Computed values

| Formula | Space group | Case | Functional | Remark | Result |
|---|---|---|---|---|---|
| wurtzite GaN | P63mc | interstitial N, charge +1, spin 1, about Cs symmetry, nucleus: N with 4 Ga at 1.90 to 1.96 Å, 2.85 Å from the atom with the most spin, mean of 2 alike | r²SCAN on HSE06 geometries | in a test radical the isotropic part was over 25% off the all-electron value | a_iso(¹⁴N) 3.89 MHz; dipolar hyperfine coupling T of ¹⁴N (A∥ = A_iso + 2T) 0.93 MHz |
| β-silicon nitride | - | substitutional O on the N site paired with substitutional P on the Si site, charge +1, spin 1/2, on the N site with 3 Si at a mean 1.73 Å, about Cs symmetry, nucleus: N with 3 Si at 1.74 to 1.75 Å, 2.61 Å from the atom with the most spin | r²SCAN on HSE06 geometries | this charge is never the stable one; in a test radical the isotropic part was over 25% off the all-electron value | a_iso(¹⁴N) 6.51 MHz; dipolar hyperfine coupling T of ¹⁴N (A∥ = A_iso + 2T) 3.26 MHz |
| h-boron nitride | P6₃/mmc, #194 | substitutional O on the N site, at the measured lattice, charge 0, spin 1/2, about Cs symmetry, nucleus: N with 3 B at 1.44 Å, 3.16 Å from the atom with the most spin | DD-PBE0 on HSE06 geometries | - | a_iso(¹⁴N) 10.8 MHz; dipolar hyperfine coupling T of ¹⁴N (A∥ = A_iso + 2T) 1.57 MHz; C_Q(¹⁴N) -0.23 MHz; atomic spin population (Voronoi partitioning) 0.043 electrons |
| aluminum nitride | - | aluminum–nitrogen divacancy, charge +3, spin 3/2, about Cs symmetry, nucleus: N with 4 Al at 1.89 Å, 2.88 Å from the atom with the most spin, mean of 2 alike | r²SCAN on HSE06 geometries | a state with opposed spins is lower; the ground state is unsure; in a test radical the isotropic part was over 25% off the all-electron value | a_iso(¹⁴N) 1.59 MHz; dipolar hyperfine coupling T of ¹⁴N (A∥ = A_iso + 2T) 0.99 MHz |
| sinoite (disilicon dinitride oxide) | - | O on the N site paired with the H interstitial, charge -1, spin 1/2, about C1 symmetry, nucleus: N with 3 Si at 1.72 to 1.81 Å, 3.58 Å from the atom with the most spin | DD-PBE0 on HSE06 geometries | this charge is never the stable one | a_iso(¹⁴N) 13.9 MHz; dipolar hyperfine coupling T of ¹⁴N (A∥ = A_iso + 2T) 0.82 MHz; C_Q(¹⁴N) -2.47 MHz; atomic spin population (Voronoi partitioning) 0.029 electrons |